compound  system  theory  remark  result
antipolar o-ZrO2 (201) film (Pbca, freestanding, 5 cation layers thick)  hkl relative to a 10.1 Å × 5.3 Å × 5.1 Å cell, unpassivated  r2SCAN+rVV10  not checked against measurements; it may have no barrier to the lower form; only metastable; the k-mesh can miss a band edge  depth of the valence band maximum below the higher of the two surface vacuum levels 6.25 eV; IP (surface with the lower vacuum level) 5.97 eV; electron affinity of the surface with the higher vacuum level 2.57 eV; electron affinity (E_vac − EC), lower-E_vac surface 2.29 eV; theoretical band-gap energy (counting any surface states) 3.7 eV
a-InGaZnO4 functionalized with OH at 6.9 groups/nm²  C atom (bonded to 3 H and N; one of 6 alike) of intact adsorbed HfCp(NMe2)3, surface coverage 0.86 nm⁻²  PBEsol ΔSCF on r2SCAN+rVV10 geometries  not checked against measurements; one small patch, and a learned potential made the glass; the surface is metastable, as it has a lower form  binding-energy shift of the C 1s photoelectron line from that of C with 3 H and one N as bonded neighbours in the gaseous HfCp(NMe2)3 precursor -0.44 eV